First-principles data

According to r²SCAN, Mg2(Se2O5)(SeO3) (P-1) has an electron mass (at 16° from [110]) of 3.4 m_e, an electron mass (at 25° from the normal to the bc plane) of 4.4 m_e and an electron mass (at 17° from c) of 13 m_e.

At the r²SCAN+rVV10 shifted to the HSE06 gap level, Cs3PbCd2Br9 (P-3m1) shows a calculated onset above band gap of 1.15 eV, an onset of direct absorption at 10 per μm of 3.60 eV, a direct absorption at 589 nm of 0.00 per μm and an efficiency of an ideal solar cell 0.5 μm thick by direct absorption of 1.2 %.

According to r²SCAN, Y2Cu3AgGa4 (P-4m2) has an interband ε2 (0.5 eV) of 47, an interband ε2 (0.75 eV) of 36, an interband ε2 (1 eV) of 28, an interband ε2 (1.25 eV) of 20, an interband ε2 (1.5 eV) of 18 and an interband ε2 (2 eV) of 9.7.

At the r²SCAN+rVV10 level, CsCuCm2S4 (Cmcm) shows a net moment of 0.00 μB per formula unit.

At the r²SCAN+U level, CoVAsO6 (P-31c) shows an electrons per atom (filled shells, As 4p) of 1.1, a band centre from the valence band top (filled shells, As 4p) of -5.83 eV, an electrons per atom (filled shells, O 2p) of 4.9 and a band centre from the valence band top (filled shells, O 2p) of -3.02 eV.

At the r²SCAN level, Li3CrO4Cl (P4/nmm) shows a distance to the next valence band of 0.00 eV.

At the r²SCAN+rVV10 level, SnCl2·2H2O (P21/c) shows an energy above hull of 0.0 meV/atom, a cohesive energy of 3.48 eV/atom, a density of 2.92 g/cm³ and a formation energy with spin-orbit coupling of -1.133 eV/atom. In the lab, SnCl2·2H2O (P21/c) shows a density of 2.71 g/cm³ (monoclinic, 298 K) and a formation enthalpy of -921.3 kJ/mol for SnCl2(H2O)2, or -1.061 eV/atom (298 K).

According to r²SCAN, SrTaO2N (Ama2) has a volume of 13 Å³ per atom.

According to r²SCAN, Y5RuAg4 (P4/mmm) has a shear modulus of 31.4 GPa, a Young's modulus of 83.2 GPa, a Poisson ratio of 0.32, a density of 7.08 g/cm³, a hydrostatic bulk modulus of 78.9 GPa and a universal anisotropy index of 0.05.

According to r²SCAN, Sr4Nb3O10 (I4/mmm) has a colour CIELAB (L*) of 38, a colour CIELAB (a*) of 63, a colour CIELAB (b*) of 27 and a colour CIELAB (C*) of 68.

At the r²SCAN+U level, Cs3WF6 (P4/mnc) shows an electron mass (in the ab plane) of 0.45 m_e and an electron mass (along c) of 0.49 m_e.

According to r²SCAN, Ca2TaIr4Ge3 (P-4m2) has a mean Bader charge (Ca) of 1.43 e, a mean Bader charge (Ta) of 1.40 e, a mean Bader charge (Ir) of -1.22 e and a mean Bader charge (Ge) of 0.21 e.

According to r²SCAN+rVV10, SrLa2Te4 (I-42d) has an electron effective mass of 0.61 electron masses.

According to r²SCAN, MnAu5Zn (P4/mmm) has a sizes of spin moments (with spin-orbit coupling, Mn) of 4.39 μB.

According to r²SCAN, Sc2Co2Si2C (C2/m) has a plasma frequency of 3.10 eV, a rms Fermi velocity of 2.98 ×10⁵ m/s, a resistivity times mean free path of 16.3 ×10⁻¹⁶ Ω m², a lowest plasma frequency of 2.42 eV, a highest plasma frequency of 3.63 eV and a resistivity times mean free path along best axis of 11.9 ×10⁻¹⁶ Ω m².

According to r²SCAN, Ni2TaAl (Fm-3m) has a plasma frequency of 4.17 eV, a rms Fermi velocity of 4.14 ×10⁵ m/s and a resistivity times mean free path of 12.0 ×10⁻¹⁶ Ω m².

At the r²SCAN level, Y2ScCu4Ge2Si2 (Immm) shows a bulk modulus of 114 GPa.

According to r²SCAN, HfH2S (R3m) has a cohesive energy with spin-orbit coupling of 4.40 eV/atom.

According to r²SCAN, SrZnGaAl2 (Imm2) has a reflectance (450 nm) of 55 %, a reflectance (550 nm) of 58 %, a reflectance (633 nm) of 55 % and a reflectance (650 nm) of 55 %.

According to r²SCAN, MnCuAuZn (F-43m) has an electrons per atom (filled shells, Zn 3d) of 10 and a band centre from the Fermi level (filled shells, Zn 3d) of -7.78 eV.

According to r²SCAN, V5Mn6Ga (Immm) has a magnetisation of 0.32 T and a spin polarisation at Fermi level of 37 %.

At the r²SCAN level, Sr2Cu4ZnGe3 (P-4m2) shows a width of hyperbolic range of 0.00 eV and a mean interband ε2 from 800 to 2500 nm of 31.

According to r²SCAN, Ti2CrSi6 (C222) has a mean interband ε2 from 800 to 2500 nm of 26.

At the r²SCAN level, Ca2Ni4CuGe3 (P-4m2) shows a shear modulus of 34.4 GPa, a Young's modulus of 93.4 GPa, a Poisson ratio of 0.36, a density of 6.26 g/cm³, a hydrostatic bulk modulus of 108 GPa and a universal anisotropy index of 1.2.